DFT results

(10-11) Ca5 Pb3 surface (space group P6₃/mcm, #193), 13.0 Å film by DFT-HSE06 (remark: doubtful: it includes the strain energy of another functional's geometry) -> surface energy 0.6 J/m²
Ag1 Cu3 V6 (space group Amm2, #38) by PET-OMat-S (machine-learned potential) -> formation energy per atom 0.1 eV per atom
(110) Cr1 Ti2 Zn1 surface (space group P4/mmm, #123), 4.3 Å film by vdW-DF2 -> N(E) within ~0.2 eV of E_F 1.058 states/eV per atom
Ti5GeSi2 (space group Fmmm), As substituting for Si, 1 in 8 by DFT-r2SCAN -> a-axis lattice constant 9.274 Å, lattice parameter b 9.296 Å, unit cell dimension c 11.54 Å, average distance from the dopant site to its 9 nearest neighbors 2.594 Å, change in average atomic volume 0.319 %
TaCu2Al (space group P4mm), Cd substituting for Al, 1 in 8 by AM05 -> N(E) within ~0.4 eV of E_F 0.422 states/eV per atom
TiSe2 (space group P63/mmc), sheet, 3 layers by r²SCAN+D3(BJ) (remark: doubtful) -> workfunction 5.5 eV
Cl9 Nb2 S4 Tl5 (space group Immm, #71), Sn at the Tl position (6-fold site), 1 in 10 by DFT-r2SCAN -> substitutional energy 1.8 eV
Mg6 Ni1 O8 (space group Fm-3m, #225), neutral vacant O site (6-fold site), 60-atom cell by TASK -> M_tot per cell 1.979 μ_B, highest spin moment of any atom 0.459 μ_B
Ge1 S7 Sb4 (space group P-3m1, #164), Al at the Ge position, 1 in 4 by r²SCAN+rVV10 (remark: doubtful) -> substitutional energy -1.3 eV
(11-20) Cs1 Mo1 O6 Te1 surface (space group P312, #149), 5.4 Å film by PET-OMat-S (machine-learned potential) -> surface energy 0.2 J/m²
magnesium selenide (space group Cm, #8) by DFT-r2SCAN -> electron effective mass m* 0.21 m_e
S1 Te1 (space group P2₁2₁2₁, #19), I at the Te position (site 2 of 2), 1 in 16 by HSE06+D3(BJ) -> calculated widest DOS gap near the Fermi level E_F 0.865 eV, calculated occupied-unoccupied gap 0.000 eV